Computed values

When SiO0.461N1.026 glass is calculated with r2SCAN+rVV10 (remark: a learned potential made the glass), the specific heat capacity in the harmonic approximation at 100 K is 0.178 J/g·K, the specific heat capacity in the harmonic approximation at 150 K is 0.328 J/g·K, the specific heat capacity in the harmonic approximation at 200 K is 0.468 J/g·K, the specific heat capacity in the harmonic approximation at 250 K is 0.590 J/g·K, the specific heat capacity in the harmonic approximation at room temperature is 0.695 J/g·K and the specific heat capacity in the harmonic approximation at 400 K is 0.853 J/g·K.

We ran r2SCAN+rVV10 on Si0.75Zr0.25O0.58N0.947 glass (remark: a learned potential made the glass) and found that its specific heat capacity in the harmonic approximation at 100 K is 0.177 J/g·K, its specific heat capacity in the harmonic approximation at 150 K is 0.300 J/g·K, its specific heat capacity in the harmonic approximation at 200 K is 0.408 J/g·K, its specific heat capacity in the harmonic approximation at 250 K is 0.500 J/g·K, its specific heat capacity in the harmonic approximation at room temperature is 0.576 J/g·K and its specific heat capacity in the harmonic approximation at 400 K is 0.687 J/g·K.

When 79.6SiO2·15.7ZrO2·4.7Al2O3 glass is calculated with r2SCAN+rVV10 (remark: a learned potential made the glass; the cells have voids), the specific heat capacity in the harmonic approximation at 500 K is 0.858 J/g·K and the specific heat capacity in the harmonic approximation at 600 K is 0.911 J/g·K.

We ran r2SCAN+rVV10 on Si15B22N31H32 glass (ρ = 1.967 g/cm³) (remark: a learned potential made the glass) and found that its specific heat capacity in the harmonic approximation at 500 K is 1.39 J/g·K and its specific heat capacity in the harmonic approximation at 600 K is 1.54 J/g·K.